First-principles data

palladium bromide (PdBr2) (C2/c, #15) | optB88-vdW//rev-vdW-DF2 (remark: not checked against measurements; counts from a falsely ferromagnetic state of an element; has imaginary modes) | harmonic-phonon reaction free energy for formation from solid Pd and Br2 gas (200 °C, 1 bar) -0.294 eV per atom | harmonic-phonon reaction free energy for formation from solid Pd and Br2 gas (300 °C, 1 bar) -0.244 eV per atom | harmonic-phonon reaction free energy for formation from solid Pd and Br2 gas (400 °C, 1 bar) -0.194 eV per atom
CsCl-type RuAl | r2SCAN+rVV10//rev-vdW-DF2 (remark: not checked against measurements) | Gibbs energy of formation, harmonic approximation, 200 °C -0.686 eV per atom | Gibbs energy of formation, harmonic approximation, 300 °C -0.683 eV per atom | Gibbs energy of formation, harmonic approximation, 400 °C -0.680 eV per atom
V2C (Pbcn) | rev-vdW-DF2 (remark: not checked against measurements) | Gibbs energy of formation, harmonic approximation, 200 °C -0.506 eV per atom | Gibbs energy of formation, harmonic approximation, 300 °C -0.500 eV per atom | Gibbs energy of formation, harmonic approximation, 400 °C -0.495 eV per atom
epsilon-CoSi | r2SCAN+rVV10//rev-vdW-DF2 (remark: not checked against measurements) | Gibbs energy of formation, harmonic approximation, 200 °C -0.500 eV per atom | Gibbs energy of formation, harmonic approximation, 300 °C -0.498 eV per atom | Gibbs energy of formation, harmonic approximation, 400 °C -0.496 eV per atom